Simulation summary

antiferrodistortive TiSrO3, Mo atom occupying a Ti lattice site (Mo_Ti), charge 0, spin 1, about C4h symmetry, nucleus: Ti with 6 O at 1.93 to 2.00 Å, 3.93 Å from the atom with the most spin, mean of 4 alike by HSE06 (remark: not checked against measurements; some of the distortion may be the host's own) => ⁴⁷Ti quadrupolar coupling constant 5.32 MHz, asymmetry parameter η 0.22
rutile (TiO2), Co atom occupying a Ti lattice site (Co_Ti), charge +2, spin 3/2, about Cs symmetry, nucleus: Ti with 6 O at 1.82 to 2.17 Å, 2.17 Å from the atom with the most spin by HSE06 (remark: not checked against measurements; a lower, rearranged state exists) => ⁴⁷Ti quadrupolar coupling constant 23.3 MHz, asymmetry parameter η 0.51